Calculated properties

[DFT-HSE06] •Al≡N3 dangling bond with an added F, near the interface of Si₃N₄ on polar-face Al₀.₂₅Ga₀.₇₅N, interface 1: metal-face Al₀.₂₅Ga₀.₇₅N(0001)/Si₃N₄, 0.7 Å into Al₀.₂₅Ga₀.₇₅N (remark: one site in one model; shallow levels aren't counted; a lower structure may be missing): stable charge state q for E_F anywhere in the Al₀.₂₅Ga₀.₇₅N band gap = 0.00 e